First-principles data

formula; space group; method; result
Eu4Cl7F; Pmn21, no. 31; r2SCAN+U, with Eu²⁺ and U = 5 eV; "bottom of the unoccupied 4f states (r2SCAN+U) 12.2 eV; uppermost filled 4f level position calculated with r2SCAN + Hubbard U 1.8 eV"
CrMoO4; I41md; r2SCAN+U; net spin moment 0.7 μB/atom
FePd7; P63/mmc; DFT-r2SCAN; net spin moment 0.8 μB/atom
ScBeB; P-62m, no. 189; DFT-PBE; net spin moment 0.0 μB/atom